Calculations on the band of the Si-O stretch of O bonded to Hf and Si (mixed with the Hf-O stretch of O bonded to Hf and Si; bend of OH bonded to Si; one mode per cell) at the reacting site after the step Si-O-H* + HfCl4 → Si-O-HfCl3* + HCl (earlier: SiCl4 binds at O-H and loses Cl as HCl, then H2O replaces the grafted group's Cl with OH, releasing HCl (three times)) on low-cristobalite SiO₂(101) (single-silanol coverage: 4.9 nm⁻²) (1.6 nm² cell) with rev-vdW-DF2 (remark: the product may have lower forms) yield an average length of the stretching bonds of 1.642 Å.